Calculated properties

[r2SCAN + spin-orbit coupling] Rb2Bi(ClO4)5 (space group No. 2): valence spin splitting = 0.00 meV, valence spin splitting coefficient α = 0.00 eV Å, conduction spin splitting = 0.00 meV, conduction spin splitting coefficient α = 0.00 eV Å
[r2SCAN + spin-orbit coupling] CaAl2SiO6 (space group No. 5): valence spin splitting = 3 meV, conduction spin splitting = 0.00 meV
[r2SCAN + spin-orbit coupling] In3AsSe6 (space group No. 2): valence spin splitting = 0.00 meV, valence spin splitting coefficient α = 0.00 eV Å, conduction spin splitting = 0.00 meV, conduction spin splitting coefficient α = 0.00 eV Å
[r2SCAN + spin-orbit coupling] C9H10ClFO2S (space group P-1): valence spin splitting = 0.00 meV, valence spin splitting coefficient α = 0.00 eV Å, conduction spin splitting = 0.00 meV, conduction spin splitting coefficient α = 0.00 eV Å
[r2SCAN + spin-orbit coupling] KC2N2I (space group No. 12): valence spin splitting = 0.00 meV, valence spin splitting coefficient α = 0.00 eV Å, conduction spin splitting = 0.00 meV, conduction spin splitting coefficient α = 0.00 eV Å
[r2SCAN + spin-orbit coupling] ZnSbF5 (space group No. 9): valence spin splitting = 0.00 meV, conduction spin splitting = 7 meV, conduction spin splitting coefficient α = 0.18 eV Å
[r2SCAN + spin-orbit coupling] Bi4TaO8Cl (space group No. 123): valence spin splitting = 0.00 meV, valence spin splitting coefficient α = 0.00 eV Å, conduction spin splitting = 0.00 meV, conduction spin splitting coefficient α = 0.00 eV Å
[r2SCAN + spin-orbit coupling] CsScP2SeS6 (space group No. 5): valence spin splitting = 13 meV, valence spin splitting coefficient α = 0.10 eV Å, conduction spin splitting = 0.00 meV, conduction spin splitting coefficient α = 0.13 eV Å
[r2SCAN + spin-orbit coupling] mercury(I) perrhenate (space group No. 14): valence spin splitting = 0.00 meV, valence spin splitting coefficient α = 0.00 eV Å, conduction spin splitting = 0.00 meV, conduction spin splitting coefficient α = 0.00 eV Å
[r2SCAN + spin-orbit coupling] SrAlSiH (space group P3m1): valence spin splitting = 8 meV, valence spin splitting coefficient α = 0.15 eV Å, conduction spin splitting = 3 meV, conduction spin splitting coefficient α = 0.08 eV Å
[r2SCAN + spin-orbit coupling] Sr4GeP4 (space group No. 137): valence spin splitting = 0.00 meV, valence spin splitting coefficient α = 0.00 eV Å, conduction spin splitting = 0.00 meV, conduction spin splitting coefficient α = 0.00 eV Å
[r2SCAN + spin-orbit coupling] Rb2AuSbS4 (space group Pbcm): valence spin splitting = 0.00 meV, valence spin splitting coefficient α = 0.00 eV Å, conduction spin splitting = 0.00 meV, conduction spin splitting coefficient α = 0.00 eV Å
[r2SCAN + spin-orbit coupling] KCd(NO2)3 (space group No. 146): valence spin splitting = 0.00 meV, conduction spin splitting = 1 meV
[r2SCAN + spin-orbit coupling] NaP5 (space group No. 62): valence spin splitting = 0.00 meV, valence spin splitting coefficient α = 0.00 eV Å, conduction spin splitting = 0.00 meV, conduction spin splitting coefficient α = 0.00 eV Å
[r2SCAN + spin-orbit coupling] Mg5Te4Se (space group P3m1): valence spin splitting = 0.00 meV, conduction spin splitting = 0.00 meV
[r2SCAN + spin-orbit coupling] Nb2Ru3Si2 (space group No. 160): valence spin splitting = 0.00 meV, valence spin splitting coefficient α = 0.06 eV Å, conduction spin splitting = 0.00 meV, conduction spin splitting coefficient α = 0.07 eV Å
[r2SCAN + spin-orbit coupling] Bi2AsS2 (space group No. 12): valence spin splitting = 0.00 meV, valence spin splitting coefficient α = 0.00 eV Å, conduction spin splitting = 0.00 meV, conduction spin splitting coefficient α = 0.00 eV Å
[r2SCAN + spin-orbit coupling] Na2SnTeO6 (space group No. 14): valence spin splitting = 0.00 meV, valence spin splitting coefficient α = 0.00 eV Å, conduction spin splitting = 0.00 meV, conduction spin splitting coefficient α = 0.00 eV Å
[r2SCAN + spin-orbit coupling] KLiWO4·H2O (space group No. 61): valence spin splitting = 0.00 meV, valence spin splitting coefficient α = 0.00 eV Å, conduction spin splitting = 0.00 meV, conduction spin splitting coefficient α = 0.00 eV Å
[r2SCAN + spin-orbit coupling] BaCaSn2O6 (space group No. 31): valence spin splitting = 0.00 meV, conduction spin splitting = 0.00 meV
[r2SCAN + spin-orbit coupling] KTl(HF2)2 (space group No. 97): valence spin splitting = 0.00 meV, conduction spin splitting = 36 meV, conduction spin splitting coefficient α = 0.28 eV Å
[r2SCAN + spin-orbit coupling] C9H10BrNO4S (space group No. 2): valence spin splitting = 0.00 meV, valence spin splitting coefficient α = 0.00 eV Å, conduction spin splitting = 0.00 meV, conduction spin splitting coefficient α = 0.00 eV Å
[r2SCAN + spin-orbit coupling] C16H16N2O2 (space group No. 2): valence spin splitting = 0.00 meV, valence spin splitting coefficient α = 0.00 eV Å, conduction spin splitting = 0.00 meV, conduction spin splitting coefficient α = 0.00 eV Å
[r2SCAN + spin-orbit coupling] TaIrSe4 (space group Pmn21): valence spin splitting = 7 meV, valence spin splitting coefficient α = 0.16 eV Å, conduction spin splitting = 17 meV, conduction spin splitting coefficient α = 0.24 eV Å